First-principles data

| formula | symmetry | case | functional | remark | result |
|---|---|---|---|---|---|
| Ti5Si3 | P63/mcm | Ag at the Ti position, the lowest of the inequivalent sites | RPBE on r2SCAN geometries | not checked against measurements | solution energy (against bulk Ag and bulk Ti) 1.81 eV |
| added Sr atom in a-Al2O3 | - | charge 0, mean over cells' lowest sites | r2SCAN meta-GGA | not checked against measurements; a learned potential made the glass; charge or spin leaves the guest in some cells; the glass settled further in some cells | solution energy (against bulk Sr) 0.38 eV; solution energy (against a free Sr atom) -1.45 eV |